First-principles data

Cu₂Y in Imma
functional: r2SCAN
bulk modulus: 87 GPa

Cs₃O₄Os in I4/mmm
functional: r2SCAN
bulk modulus: 33 GPa